DFT results

Within r2SCAN+rVV10, W2TeCl5 (space group C2/m) is found to have a total magnetic moment per atom of 0.0 μB per atom.